{"compound": "Al2TeSe4", "space_group": "I4/m, No. 87", "method": "r2SCAN+rVV10", "mean atomic volume [Å³/atom]": 25.9}
{"compound": "MgRb2Cl4", "space_group": "I4/mmm, No. 139", "method": "r2SCAN0", "mean atomic volume [Å³/atom]": 28.6}
{"compound": "Rb4S3", "space_group": "Pmmm, No. 47", "method": "r2SCAN+rVV10", "mean atomic volume [Å³/atom]": 39.4}
{"compound": "Ga2Si4O11", "space_group": "P-1, No. 2", "method": "r2SCAN+rVV10", "mean atomic volume [Å³/atom]": 13.4}